Calculated properties

formula & symmetry & theory & mean interband ε2 from 800 to 2500 nm \\
\hline
Sc$_{4}$PdPtCu$_{2}$ & R$\bar{3}$m, no. 166 & DFT (r2SCAN) & 24 \\
TaVRu$_{2}$ & P4/mmm, no. 123 & DFT (r2SCAN) & 38 \\